First-principles data

Mg3ZnSe4 [No. 215]
functional: GGA-PBEsol
polycrystalline shear modulus in the Voigt-Reuss-Hill approximation: 17.22 GPa
E_Hill: 46.47 GPa
C11: 64.76 GPa
C12: 44.51 GPa

MgLa2ZrO6 [No. 14]
functional: GGA-PBEsol
polycrystalline shear modulus in the Voigt-Reuss-Hill approximation: 74.01 GPa
E_Hill: 190.1 GPa
Poisson's ratio νH in the Hill approximation: 0.284
isotropic aggregate VP: 6.284 km s⁻¹
speed of sound (shear waves, polycrystal): 3.449 km s⁻¹

HfTi2Fe3Ir2RhGa3 [No. 8]
functional: MACE-MPA-0 (machine-learned potential)
polycrystalline shear modulus in the Voigt-Reuss-Hill approximation: 82.03 GPa
E_Hill: 214.8 GPa
maximum zone-centre phonon frequency ω_max of the modelled cell: 233.2 1/cm
energy of mixing ΔE_mix (reference states: HfTi2Fe3Rh3Ga3 and HfTi2Fe3Ir3Ga3, both in space group Imm2): 0.813 meV atom⁻¹
Poisson's ratio νH in the Hill approximation: 0.309
isotropic aggregate VP: 5.132 km s⁻¹

Lu3Sc3In2O [No. 42]
functional: MACE-MPA-0 (machine-learned potential)
polycrystalline shear modulus in the Voigt-Reuss-Hill approximation: 42.16 GPa
E_Hill: 103.8 GPa
maximum zone-centre phonon frequency ω_max of the modelled cell: 309.0 1/cm
energy of mixing ΔE_mix (reference states: Sc6In2O and Lu6In2O, both in space group Fm-3m): 22.86 meV atom⁻¹
Poisson's ratio νH in the Hill approximation: 0.231
isotropic aggregate VP: 3.984 km s⁻¹

CaMgO4 [P21/c]
functional: SevenNet-l3i5 (machine-learned potential)
polycrystalline shear modulus in the Voigt-Reuss-Hill approximation: 39.51 GPa
E_Hill: 103.6 GPa
maximum zone-centre phonon frequency ω_max of the modelled cell: 942.5 1/cm
energy of mixing ΔE_mix (reference states: MgO2 and CaO2, both in space group Pa-3): 5.573 meV atom⁻¹
Poisson's ratio νH in the Hill approximation: 0.311
isotropic aggregate VP: 6.808 km s⁻¹

Cd3Zn3Te4Se2 [No. 8]
functional: Stillinger-Weber (force field)
polycrystalline shear modulus in the Voigt-Reuss-Hill approximation: 24.79 GPa
E_Hill: 64.74 GPa
maximum zone-centre phonon frequency ω_max of the modelled cell: 295.6 1/cm
Poisson's ratio νH in the Hill approximation: 0.306
isotropic aggregate VP: 3.929 km s⁻¹
speed of sound (shear waves, polycrystal): 2.079 km s⁻¹

Ni5O8 [No. 12]
functional: GGA-PBEsol
remark: not the ground state; doubtful
polycrystalline shear modulus in the Voigt-Reuss-Hill approximation: 68.89 GPa
E_Hill: 181.4 GPa
Poisson's ratio νH in the Hill approximation: 0.317
isotropic aggregate VP: 6.632 km s⁻¹
speed of sound (shear waves, polycrystal): 3.435 km s⁻¹
Debye temperature from elastic wave velocities: 545.9 K

Sr2ZrPbO6 [R3]
functional: GGA-PBEsol
polycrystalline shear modulus in the Voigt-Reuss-Hill approximation: 58.46 GPa
E_Hill: 152.8 GPa
C11: 249.1 GPa
C12: 116.8 GPa
C13: 86.12 GPa
C33: 155.5 GPa

CrIr5 [P-62m]
functional: SevenNet-l3i5 (machine-learned potential)
polycrystalline shear modulus in the Voigt-Reuss-Hill approximation: 102.7 GPa
E_Hill: 278.8 GPa
C11: 476.4 GPa
C12: 277.4 GPa
C13: 236.3 GPa
C33: 496.8 GPa

Hf7ZrSi2C4 [No. 8]
functional: PET-MAD-S 1.6 (machine-learned potential)
polycrystalline shear modulus in the Voigt-Reuss-Hill approximation: 113.3 GPa
E_Hill: 276.7 GPa
maximum zone-centre phonon frequency ω_max of the modelled cell: 606.5 1/cm
energy of mixing ΔE_mix (reference states: Zr4SiC2 and Hf4SiC2, both in space group Cmcm): 6.841 meV atom⁻¹
Poisson's ratio νH in the Hill approximation: 0.221
isotropic aggregate VP: 5.327 km s⁻¹

BaZn2Sb2 [No. 129]
functional: PET-OMat-S (machine-learned potential)
polycrystalline shear modulus in the Voigt-Reuss-Hill approximation: 13.39 GPa
E_Hill: 36.44 GPa
C11: 59.67 GPa
C12: 42.67 GPa
C13: 30.10 GPa
C33: 66.92 GPa

Zn2SiGeP3Sb [P1]
functional: LDA
polycrystalline shear modulus in the Voigt-Reuss-Hill approximation: 49.32 GPa
E_Hill: 123.1 GPa
maximum zone-centre phonon frequency ω_max of the modelled cell: 464.5 1/cm
energy of mixing ΔE_mix (reference states: Zn2Si2P3Sb and Zn2Ge2P3Sb, both in space group C2): -0.184 meV atom⁻¹
Poisson's ratio νH in the Hill approximation: 0.248
isotropic aggregate VP: 5.713 km s⁻¹

ZrTiPd [I4mm]
functional: MACE-MPA-0 (machine-learned potential)
polycrystalline shear modulus in the Voigt-Reuss-Hill approximation: 36.96 GPa
E_Hill: 100.7 GPa
C11: 175.9 GPa
C12: 85.32 GPa
C13: 109.0 GPa
C33: 141.2 GPa

Zn2ZrF8 [No. 12]
functional: GGA-PBEsol
polycrystalline shear modulus in the Voigt-Reuss-Hill approximation: 24.18 GPa
E_Hill: 65.09 GPa
Poisson's ratio νH in the Hill approximation: 0.346
isotropic aggregate VP: 4.805 km s⁻¹
speed of sound (shear waves, polycrystal): 2.333 km s⁻¹

Ge10SnSi3C2 [No. 8]
functional: PET-MAD-S 1.6 (machine-learned potential)
polycrystalline shear modulus in the Voigt-Reuss-Hill approximation: 52.25 GPa
E_Hill: 130.2 GPa
maximum zone-centre phonon frequency ω_max of the modelled cell: 599.7 1/cm
energy of mixing ΔE_mix (reference states: Ge5Si2C and Ge5Sn2C, both in space group Cmm2): 16.96 meV atom⁻¹
Poisson's ratio νH in the Hill approximation: 0.245
empirical-model Hv: 7.890 GPa

MgLaNi2As2 [No. 164]
functional: SevenNet-l3i5 (machine-learned potential)
polycrystalline shear modulus in the Voigt-Reuss-Hill approximation: 35.55 GPa
E_Hill: 94.69 GPa
C11: 148.3 GPa
C12: 70.21 GPa
C13: 68.43 GPa
C33: 133.9 GPa